| Formula | Symmetry | Case | Functional | Remark | E_f [eV] |
|---|---|---|---|---|---|
| Ba3ScPb2O9 | P-3m1 | neutral Pb vacancy, 30-atom cell, from the pure elements | LAK | doubtful: it includes the strain energy of another functional's geometry | 10.04 |
| Ru2IrNiAl4 | R-3m | neutral iridium-on-aluminum antisite defect (Ir(Al)) (8-fold site), 32-atom host supercell, chemical potentials taken from the elemental phases | BLYP | doubtful: it includes the strain energy of another functional's geometry | 2.81 |
| Ca2Pt7CuP3 | I-4m2 | neutral hydrogen at an interstitial site (H(i)), 26-atom host supercell, chemical potentials taken from the elemental phases | HSE06 | doubtful: it includes the strain energy of another functional's geometry | 0.64 |
| TiVCSi | Pmm2 | neutral native carbon interstitial (C(i)), 32-atom host supercell, chemical potentials taken from the elemental phases | HSE06 | doubtful: it includes the strain energy of another functional's geometry | 0.27 |